Computed values

| crystal | space group | case | functional | WF [eV] |
|---|---|---|---|---|
| T1-pentamolybdenum trisilicide(100) slab | - | - | GGA-PBE | 4.07 |
| RhInSn(101) slab | I4/mmm | - | r²SCAN | 4.34 |
| CaIr2Si2(001) slab | I4/mmm | alternative termination | r²SCAN | 2.12 |
| PbSe3(103) slab | I4/mcm | - | r²SCAN+rVV10 | 4.69 |
| Ba2Cu3Si(20-21) slab | P6/mmm | - | r²SCAN | 2.84 |
| ScGa2(001) slab | Imma | - | GGA-PBE | 3.29 |
| Ra2Ir(110) slab | Fm-3m | - | r²SCAN+rVV10 | 2.45 |
| RhPb2(110) slab | I4/mcm | - | GGA-PBE | 3.93 |
| ThPa4(001) slab | P4/nmm | - | r²SCAN | 2.98 |
| Sr2Pd2Cd(010) slab | Immm | - | r²SCAN | 2.92 |
| Ca3La8N9H2 | C2/m | (001) surface | r²SCAN+rVV10 | 1.67 |
| C54 TiGe2 | Fddd | (010) surface | r²SCAN | 4.61 |
| Sc3Ir(110) slab | Pm-3m | - | GGA-PBE | 2.76 |
| BaAg(100) slab | Pnma | - | r²SCAN | 2.09 |
| BaPtBe(100) slab | Cmce | - | r²SCAN+rVV10 | 1.79 |
| BaPt | P63/mmc | (10-12) surface | r²SCAN+rVV10 | 2.51 |
| Cu3Au-type NaPb3(111) slab | - | - | r²SCAN+rVV10 | 3.56 |
| La2Pt2Cd(100) slab | P4/mbm | - | GGA-PBE | 3.43 |
| Ba3Ir2Ga(21-30) slab | P63/mmc | - | r²SCAN | 2.25 |
| W2NiB2(112) slab | Immm | spin-unpolarized | r²SCAN | 5.01 |
| IrBe(210) slab | Pm-3m | - | GGA-PBE | 4.85 |
| ThNi2Ge2(112) slab | I4/mmm | spin-unpolarized | r²SCAN+rVV10 | 4.23 |
| Nb4PtSiSb2(110) slab | I4/mcm | - | r²SCAN | 4.72 |
| NbRh3(111) slab | Pm-3m | - | r²SCAN+rVV10 | 5.06 |
| La2InGe2(110) slab | P4/mbm | - | GGA-PBE | 3.24 |
| LaTcSi(001) slab | P4/nmm | - | r²SCAN | 1.99 |
| Ba2Pd6Sb(001) slab | C2/m | - | r²SCAN | 2.79 |
| YAl2Si2 | P-3m1 | (01-11) surface | r²SCAN | 3.48 |
| CaAuPb(111) slab | Pnma | - | r²SCAN | 3.50 |
| AcNiGe2(131) slab | Cmcm | spin-unpolarized | r²SCAN | 3.38 |
| LaIn2(011) slab | Imma | - | r²SCAN+rVV10 | 3.11 |
| Zr3Tc2Ga3B | P63/mcm | (10-10) surface | r²SCAN | 4.75 |